Compound  Symmetry  Case  Theory  Remark  Result
ordered TiTa<sub>0.75</sub>Nb<sub>0.25</sub>C<sub>2</sub>  P-1  boron on the carbon site (site 4 of 4), substituted fraction x = 1/16  SOGGA11  doubtful: it includes the strain energy of another functional's geometry  ΔE<sub>sub</sub> 0.82 eV
Ba<sub>3</sub>LaO<sub>4</sub>  I4/mmm  -  DFT-PBEsol  -  B<sub>0</sub> 89 GPa
Ta<sub>2</sub>Mo<sub>4</sub>BC<sub>3</sub>  Amm2  -  rev-vdW-DF2  doubtful: it includes the strain energy of another functional's geometry  alloy formation enthalpy from the P4/mbm parent compounds TaMo<sub>2</sub>B<sub>2</sub> and TaMo<sub>2</sub>C<sub>2</sub> 23.74 meV atom⁻¹
SrNiCuSi(11-20)  P-6m2  8.1 Å thick film  DFT-r2SCAN  -  electron work function 3.35 eV